DFT results

r2SCAN+rVV10 gives the reaction O-SnBr3* + H2O → O-SnBr2(OH)* + HBr (co-reactant's ligand exchange; following O-H* + SnBr4 → O-SnBr3* + HBr; the grafted Sn is bonded to one O and one OH of the surface) on hydroxylated wurtzite ZnO(0001), with 5.6 bridging OH per nm² (1.08 nm² cell) (remark: other bonds change too; the polar slab has an unscreened field; the reference surface relaxed to a lower form) a d_Sn-O (new bond, final state) of 2.08 Å.